Simulation summary

EV93 gives ordered CdSn0.5Ge0.5As2 (space group No. 82) (remark: doubtful: the gap is so narrow that the bands may be crossed or inverted) a calculated VBM–CBM gap of 0.1 eV.
DFT-r2SCAN predicts that Pt2NiCu3 (space group No. 141) has a calculated VBM–CBM gap of 0.0 eV.
r²SCAN+D3(BJ) gives a (11-20) slab of Nb4AlC2As (space group No. 187) (4.8 Å film) a calculated VBM–CBM gap of 0.0 eV.
HISS gives a (111) film of Ir3Rh (about 9 Å thick, with Fe for the outermost Rh) a calculated VBM–CBM gap of 0.0 eV.
DFT-PBEsol gives a (11-20) slab of KCrSeTe (space group No. 160) (5.9 Å film) (remark: doubtful: so small a gap may close between the k-points) a calculated VBM–CBM gap of 0.0 eV.
DFT-r2SCAN predicts that La6GaSn2 (space group No. 189) has a calculated VBM–CBM gap of 0.0 eV.
PBEsol+DMFT gives a (10-11) slab of Co5Te6 (space group No. 148) (5.4 Å film) a calculated VBM–CBM gap of 0.0 eV.
DFT-HSE06 gives VPd6CuAu (space group No. 8) a calculated VBM–CBM gap of 0.0 eV.
HISS+SOC gives a (110) slab of Ba2CaSeO6 (space group No. 225) (5.8 Å film) a calculated VBM–CBM gap of 3.8 eV.
DFT-r2SCAN predicts that Hf2TiSiGe (space group Cm) has a calculated VBM–CBM gap of 0.0 eV.
DFT-HSE06 predicts that the (001) surface of MgZnS2 (space group Pnma) (13.7 Å film) has a calculated VBM–CBM gap of 3.3 eV.
WC gives Ag2Mn2TiSe6 (space group P-31m) a calculated VBM–CBM gap of 0.0 eV.
DD-r²SCANH predicts that FrK2AgAu2Bi2 (space group C2/m) has a calculated VBM–CBM gap of 1.4 eV.
HSE12 predicts that a (010) slab of Ga2Ge2O7 (space group No. 12) (12.8 Å film) has a calculated VBM–CBM gap of 5.0 eV.
DFT-r2SCAN predicts that Zn3Cd2S4Se (space group P1) has a calculated VBM–CBM gap of 2.0 eV.
DFT-PBEsol predicts that a (100) slab of NbVB (space group No. 139) (9.9 Å film) has a calculated VBM–CBM gap of 0.0 eV.